Computed values

| formula | case | method | remark | result |
|---|---|---|---|---|
| amorphous Al₂O₃ with a surface OH density of 7.2 nm⁻² | C atom (bonded to H and 2 C; one of 5 alike) of intact adsorbed SiPh(OMe)3, surface coverage 0.45 nm⁻² | PBEsol ΔSCF on r2SCAN+rVV10 geometries | not checked against measurements; one small patch, and a learned potential made the glass; the surface is metastable, as it has a lower form | core-level C 1s binding-energy shift (relative to C bonded to H and 2 C in gaseous SiPh(OMe)3, a mean over 5 such atoms) 0.03 eV |
| amorphous InGaZnO₄ with a surface OH density of 6.9 nm⁻² | C atom (in C6H14O2Ti; bonded to 3 H and C; one of 4 alike) of the adsorbed product of the step O-H* + O-Ti(OiPr)3* → (O)2Ti(OiPr)2* + iPrOH (earlier: Ti(OiPr)4 binds at O-H and loses OiPr as iPrOH), surface coverage 0.86 nm⁻² | r2SCAN ΔSCF on r2SCAN+rVV10 geometries | not checked against measurements; one small patch, and a learned potential made the glass; the surface is metastable, as it has a lower form; the product may have lower forms | core-level C 1s binding-energy shift (relative to C bonded to 3 H and C in gaseous Ti(OiPr)4) -0.42 eV; initial-state part of the C 1s shift (relative to C bonded to 3 H and C in gaseous Ti(OiPr)4) 0.21 eV; final-state (screening) part of the C 1s shift (relative to C bonded to 3 H and C in gaseous Ti(OiPr)4) -0.63 eV |
| F-terminated α-cristobalite SiO₂(101) (4.9 F/nm²) | C atom (bonded to 3 H and N; C-N 1.45 Å; one of 3 alike) of intact adsorbed Hf(NEtMe)4, surface coverage 0.61 nm⁻² | r2SCAN ΔSCF on r2SCAN+rVV10 geometries | not checked against measurements | core-level C 1s binding-energy shift relative to C bonded to 3 H and N in gaseous Hf(NEtMe)4, a mean over 4 such atoms 0.39 eV; initial-state component of the C 1s core-level shift (CLS) with respect to C bonded to 3 H and N in the free Hf(NEtMe)4 molecule, averaged over the 4 such atoms 1.02 eV; final-state (screening) contribution to the C 1s core-level shift relative to C bonded to 3 H and N in gaseous Hf(NEtMe)4, a mean over 4 such atoms -0.63 eV |
| pristine ruthenium (0001) substrate | C atom (in C14H18Ru; bonded to 3 C and Ru) of reacted Ru(EtCp)2 (rearranged), surface coverage 0.99 nm⁻² | r2SCAN ΔSCF on r2SCAN+rVV10 geometries | not checked against measurements; other products may be lower; a charge-transfer final state, so the main line may lie higher | core-level C 1s binding-energy shift (relative to C bonded to 3 C and Ru in gaseous Ru(EtCp)2, after adding the adsorbate-free surface's work function) -0.24 eV; final-state (screening) part of the C 1s shift (relative to C bonded to 3 C and Ru in gaseous Ru(EtCp)2, after adding the adsorbate-free surface's work function) -2.00 eV |
| pristine molybdenum (110) substrate | C atom (in C8H20N2Si; bonded to 3 H and C; 3.1 Å above the adsorbate-free surface's top heavy atom; one of 2 alike) of reacted SiH2(NEt2)2 (split into C8H21N2Si (on Mo) and H (on Mo)), surface coverage 0.65 nm⁻² | RPBE ΔSCF on r2SCAN+rVV10 geometries | not checked against measurements; other products may be lower | core-level C 1s binding-energy shift (relative to C bonded to 3 H and C in gaseous SiH2(NEt2)2, after adding the adsorbate-free surface's work function) -1.05 eV |
| (0001) surface of β-Si₃N₄ with NH₂ and NH coverages of 6.0 and 6.0 nm⁻² | C atom (in C5H7O2, which has no bond to the surface; bonded to O and 2 C; one of 2 alike) of reacted acetylacetone (enol) (split into C5H7O2 (with no bond to the surface) and H (on N)), surface coverage 0.67 nm⁻² | HSE06 ΔSCF on r2SCAN+rVV10 geometries | not checked against measurements; other products may be lower | core-level C 1s binding-energy shift relative to C bonded to O and 2 C in gaseous Hacac, C-O 1.25 Å, C-C 1.43 to 1.50 Å -2.43 eV |
| pristine (001) facet of C54-type TiSi₂ | C atom (bonded to 3 H and C; one of 8 alike) of intact adsorbed Ta(NtBu)(NEt2)3, surface coverage 0.64 nm⁻² | PBEsol ΔSCF on r2SCAN+rVV10 geometries | not checked against measurements; the thin slab distorts; the surface is metastable, as it has a lower form; partly dissociated, with a bond stretched by over 18%; at best metastable, as a reacted form is lower; a bond of the surface opens; the hole is probably overscreened in this small cell; a charge-transfer final state, so the main line may lie higher | core-level C 1s binding-energy shift (relative to C bonded to 3 H and C in gaseous Ta(NtBu)(NEt2)3, a mean over 8 such atoms, after adding the adsorbate-free surface's work function) -0.56 eV |
| bare Ti(0001) | C atom (in C4MoO4; bonded to O and Mo, and to 3 Ti of the surface; one of 3 alike) of reacted Mo(CO)6 (split into C4MoO4 (on Ti), C (on Ti), O (on Ti) and CO (on Ti)), coverage 0.84 per nm² | PBEsol ΔSCF on r2SCAN+rVV10 geometries | not checked against measurements; other products may be lower | C 1s core-level shift (work function of the adsorbate-free surface added) with respect to C bound to O and Mo in gaseous molybdenum hexacarbonyl -4.63 eV |